DFT results

[r²SCAN] trigonal Ba3As2S8 (P-3m1, #164) (remark: doubtful): direction-averaged hole mass mh (harmonic mean) = 0.777 m_0
[LDA] trigonal CaSn2S3 (calcium tin sulfide) (P-3m1, #164) (remark: doubtful: the gap is so narrow that the bands may be inverted): direction-averaged hole mass mh (harmonic mean) = 0.157 m_0
[WC] hexagonal RbScS2 (rubidium scandium sulfide) (P6_3/mmc, #194), on the lattice of CsScS2: direction-averaged hole mass mh (harmonic mean) = 0.568 m_0
[r2SCAN+D3(BJ)] orthorhombic BaP2O4H4 (Ccce, #68): direction-averaged hole mass mh (harmonic mean) = 1.512 m_0
[AM05] In2SeS (P2/m): direction-averaged hole mass mh (harmonic mean) = 0.392 m_0
[r²SCAN] C6H2Cl2O4 (P21/c), at 1.5 GPa: direction-averaged hole mass mh (harmonic mean) = 2.512 m_0
[r²SCAN] tetragonal ordered ZnSe0.5S0.5 (P-4m2, #115): direction-averaged hole mass mh (harmonic mean) = 0.363 m_0
[LDA] monoclinic KPbCoH6 (potassium lead cobalt hydride) (Cm, #8) (remark: doubtful): direction-averaged hole mass mh (harmonic mean) = 1.731 m_0